Relaxed structures from a DFT study of these cases:
- bulk polar (Pca21) ZrO2; stress-free
- bulk hcp Ru; stress-free
- a shorted capacitor of polar (Pca21) ZrO2 (111) between Ru(0001) electrodes; 6 cation planes thick, hcp Ru strained to fit the film, abrupt single-domain model

They can include metastable forms, forms that only their symmetry keeps from distorting, and reference structures, such as a clean host or a free molecule. Many lattices were held, and may come from another functional. Learned potentials proposed many of the starting structures, and made any amorphous part.

A periodic stack of film and electrode (47 O, 42 Ru and 24 Zr atoms), relaxed in r2SCAN+rVV10 with its third lattice vector free:
113
Lattice="-3.5037 6.2559 0 -7.3049 0 0 1.7083 1.4219 30.8469" pbc="T T T"
Zr -8.983 3.244 0.118
O -3.566 2.017 0.48
O -9.058 5.447 0.925
O -6.934 2.937 0.952
O -0.643 0.434 1.713
O -4.607 3.806 1.927
O -6.845 6.282 2.077
O -1.851 3.239 2.246
Zr -3.568 2.083 2.73
O -5.503 1.185 2.83
Zr -7.303 2.13 2.866
Zr -8.695 5.322 2.961
Zr -5.183 5.388 3.052
O -6.989 4.147 3.507
O -1.731 1.26 3.839
O -3.205 5.128 3.883
O -4.098 2.566 4.649
O -8.118 5.873 4.987
O -6.86 2.158 5.093
O -5.36 5.378 5.207
Zr -7.033 4.18 5.74
O -1.704 3.324 5.772
Zr -3.506 4.274 5.796
Zr -1.4 1.189 5.917
Zr -5.171 1.267 6.023
O -3.184 6.281 6.475
O -5.211 3.382 6.757
O -3.202 1.008 6.869
O -7.571 4.638 7.679
O -0.732 1.818 7.954
O -3.083 4.272 8.023
O -5.365 1.286 8.216
O -5.209 5.457 8.64
Zr -3.263 6.345 8.75
Zr -4.823 3.324 8.826
Zr -7.028 6.355 8.833
Zr -1.456 3.408 8.952
O -3.164 2.128 9.395
O -8.775 5.475 9.751
O -0.351 0.609 10.589
O -4.331 3.908 10.752
O -6.564 6.337 10.968
O -1.422 3.294 11.061
O -5.217 1.306 11.549
Zr -3.252 2.15 11.639
Zr -7.049 2.155 11.921
Zr -8.369 5.392 11.888
Zr -4.89 5.458 12.037
O -6.61 4.18 12.357
O -1.53 1.309 12.739
O -2.903 5.349 12.727
O -3.965 2.855 13.333
O -7.643 6.075 13.744
O -6.629 2.124 13.956
O -5.019 5.483 14.193
O -1.342 3.558 14.291
Zr -6.786 4.292 14.746
Zr -3.218 4.233 14.764
Zr -4.899 1.327 14.875
Zr -1.062 1.263 14.872
O -2.959 1.784 15.432
O -2.737 6.293 15.391
O -5.042 3.364 15.52
Ru -9.41 6.676 17.435
Ru -3.078 1.431 17.478
Ru -0.544 2.357 17.516
Ru -5.202 3.266 17.536
Ru -7.289 4.991 17.479
Ru -2.524 4.098 17.581
Ru -4.634 5.897 17.551
Ru -4.732 1.693 19.503
Ru -6.185 6.174 19.549
Ru -2.081 2.593 19.579
Ru -6.78 3.519 19.566
Ru -4.121 4.39 19.582
Ru -1.499 5.29 19.581
Ru -3.548 7.081 19.551
Ru -3.18 1.413 21.639
Ru -5.208 3.19 21.642
Ru -9.29 6.792 21.644
Ru -0.52 2.312 21.652
Ru -2.568 4.101 21.662
Ru -7.249 5.001 21.655
Ru -4.623 5.894 21.653
Ru -4.727 1.697 23.785
Ru -2.075 2.596 23.772
Ru -6.78 3.496 23.783
Ru -4.143 4.38 23.763
Ru -1.498 5.292 23.793
Ru -6.189 6.163 23.782
Ru -3.532 7.073 23.795
Ru -2.575 4.097 25.847
Ru -3.141 1.426 25.856
Ru -0.537 2.294 25.907
Ru -5.216 3.206 25.856
Ru -7.271 4.972 25.91
Ru -4.596 5.874 25.874
Ru -1.989 6.78 25.94
Ru -4.102 4.392 27.842
Ru -4.613 1.81 27.9
Ru -2.074 2.576 27.877
Ru -6.76 3.429 27.917
Ru -6.153 6.146 27.852
Ru -1.556 5.267 27.965
Ru -3.631 7.032 27.995
O -6.148 5.911 29.822
O -3.964 2.489 29.992
O 0.623 3.049 29.963
O -1.608 5.627 30.073
O -3.794 6.788 30.38
Zr -2.16 1.423 30.735
Zr -3.513 4.617 30.674
Zr -1.833 7.638 30.686
